With rev-vdW-DF2, we obtain for the reaction HF* → F* + H* on Si-terminated PtSi(011) (axes b < a < c) precovered with 5.7 F per nm² (surface cell area 1.58 nm²) (remark: this method missed its lab check on clean surfaces' barriers; the surface itself rearranges; the layer rearranges into a lower form than its reference; an adsorbed state may be short-lived; counts from the reactant's rearranged layer; the top may be too high, as its layer is in a higher form than the reactant's) a reverse activation barrier from the separately adsorbed products of 1.56 eV.
With rev-vdW-DF2, we obtain for the elementary step SiH3Cl* → SiH2Cl* + H* on the Ir-precovered (19.1 per nm²) Si-terminated IrSi(011) surface, axes b < a < c (surface cell area 1.57 nm²) (remark: this method missed its lab check on clean surfaces' barriers; an adsorbed state may be short-lived; the saddle is mainly another motion than the bond's breaking) a reverse activation barrier from the separately adsorbed products of 2.03 eV.